First-principles data

Task: estimate the r2SCAN+SOC result for VSn2S5Se [P3m1, no. 156].
Answer: net spin moment 0.11 μB per atom

Q: What does r2SCAN+rVV10 give for ZrTa2SnSe8 [P2/m, no. 10]?
A: The V/N is 24.8 Å³ per atom.